{"formula": "germanium ditelluride", "sg": "#122", "xc": "hybrid DFT (HSE06)", "calculated smallest direct gap [eV]": 0.917}
{"formula": "CoFCl", "sg": "#11", "xc": "DFT (r2SCAN)", "calculated band gap [eV]": 1.52}
{"formula": "lithium metaplumbate", "sg": "#15", "case": "(010) surface, t_film = 13.9 Å", "xc": "TASK", "EA [eV]": 3.39}
{"formula": "SrSbAsO6", "sg": "#149", "case": "(11-20) surface, t_film = 5.1 Å", "xc": "HSEsol", "EA [eV]": 3.05}
{"formula": "Nb4InTe4Se4", "sg": "#216", "xc": "DFT (PBEsol)", "density of electronic states g(E) within roughly 0.4 eV on either side of the Fermi level [states/eV per atom]": 0.618}
{"formula": "tribarium silicate", "sg": "#140", "case": "Fe_Si, 1 in every 4 substituted", "xc": "DFT (PBEsol)", "substitution energy [eV]": 6.03}
{"formula": "BaCa2Mg", "sg": "C2/m", "case": "Cs substituting for Ba, 1 in 8", "xc": "DFT (r2SCAN)", "substitution energy [eV]": 1.26}
{"formula": "ordered GeSe0.25Te0.75", "sg": "#8", "case": "P_Se, 1 in every 4 substituted", "xc": "DFT (r2SCAN)", "lattice parameter along the a axis [Å]": 7.705, "length of lattice vector b [Å]": 4.066, "c-axis lattice parameter [Å]": 13.89, "doped-site bond distance d_avg, averaged over the 6 nearest neighbours [Å]": 2.750, "change in average atomic volume [%]": -1.938}
{"formula": "CoPt2Ni3", "sg": "#164", "case": "(10-10) surface, t_film = 4.6 Å", "xc": "DFT (r2SCAN)", "density of electronic states g(E) within roughly 0.2 eV on either side of the Fermi level [states/eV per atom]": 0.978, "spin polarization near the Fermi level [%]": -64.21, "largest local spin magnetic moment μ_spin [μ_B]": 2.220}
{"formula": "Cd3HgS2Te2", "sg": "#38", "case": "Au_Cd (site 1 of 2), 1 in every 12 substituted", "xc": "DFT (r2SCAN)", "lattice parameter along the a axis [Å]": 4.382, "length of lattice vector b [Å]": 8.690, "c-axis lattice parameter [Å]": 12.55, "doped-site bond distance d_avg, averaged over the 4 nearest neighbours [Å]": 2.619, "change in average atomic volume [%]": -0.973}
{"formula": "SnSi2Ge3", "sg": "#36", "xc": "DFT (PBEsol)", "volume [Å³/atom]": 23.4}
{"formula": "Y4AsPSe2", "sg": "#10", "case": "neutral V_Y (next to 1 As, 2 P and 3 Se), supercell size: 32 atoms", "xc": "rev-vdW-DF2", "density of electronic states g(E) within roughly 0.4 eV on either side of the Fermi level [states/eV per atom]": 0.277}
{"formula": "Ta3WMn2", "case": "film with its surfaces parallel to the (101) planes, ~12 Å thick ({310} of the parent cubic lattice)", "xc": "hybrid DFT (HSE06)", "density of electronic states g(E) within roughly 0.2 eV on either side of the Fermi level [states/eV per atom]": 0.381, "spin polarization near the Fermi level [%]": 18.32, "largest local spin magnetic moment μ_spin [μ_B]": 4.107}
{"formula": "MoFe2Pt3", "sg": "#123", "xc": "HSEsol", "magnetic moment per atom [Bohr magnetons per atom]": 1.24}
{"formula": "AuIn2", "sg": "P31m", "case": "Pt substituting for Au (site 1 of 2), 1 in 9", "xc": "hybrid DFT (HSE06)", "remark": "doubtful: it includes the strain energy of another functional's geometry", "substitution energy [eV]": -1.09}
{"formula": "CaPd4Au8", "sg": "C2/m", "case": "neutral Au vacancy (14-fold site), 26-atom cell", "xc": "DFT (PBEsol)", "density of electronic states g(E) within roughly 0.4 eV on either side of the Fermi level [states/eV per atom]": 0.435}
{"formula": "Nb2TiMoC4", "sg": "#119", "case": "(100) surface, t_film = 8.8 Å", "xc": "HISS", "density of electronic states g(E) within roughly 0.2 eV on either side of the Fermi level [states/eV per atom]": 0.350}
{"formula": "Sc6Se2S3", "sg": "#12", "case": "Cl_S (site 2 of 2), 1 in every 9 substituted", "xc": "hybrid DFT (HSE06)", "substitution energy [eV]": 2.10}
{"formula": "GdPdSb", "sg": "#186", "xc": "DFT (PBEsol)", "lattice parameter along the a axis [Å]": 4.559, "c-axis lattice parameter [Å]": 7.357, "theoretical density [g/cc]": 9.668, "nearest-neighbor distance averaged over all atoms [Å]": 2.798, "closest atom–atom distance [Å]": 2.728}
{"formula": "CsCaSbCl6", "sg": "#149", "case": "(11-20) surface, t_film = 10.5 Å", "xc": "hybrid DFT (HSE06)", "calculated band gap [eV]": 4.15}
{"formula": "Ru5Pt", "sg": "P-6m2", "case": "(11-20) surface, 5.4 Å film", "xc": "hybrid DFT (HSE06)", "work function φ [eV]": 4.64}
{"formula": "CdZn3S2Se2", "sg": "#6", "xc": "hybrid DFT (HSE06)", "calculated width of the largest electronic gap close to EF [eV]": 2.397, "calculated HOMO-LUMO gap [eV]": 2.397}
{"formula": "uranium nitride chloride", "sg": "#129", "case": "(100) surface, t_film = 3.8 Å", "xc": "PBEsol+SOC", "magnetic moment per atom [Bohr magnetons per atom]": 0.55}
{"formula": "Y2Co2Zn", "sg": "#71", "xc": "DFT (PBEsol)", "density of electronic states g(E) within roughly 0.2 eV on either side of the Fermi level [states/eV per atom]": 0.724, "isotropic shear modulus μ (Hill approximation) [GPa]": 39.18, "VRH Young's modulus [GPa]": 104.0, "ν_VRH": 0.328, "isotropic aggregate VP [km s⁻¹]": 4.723, "speed of sound (shear waves, polycrystal) [km s⁻¹]": 2.392}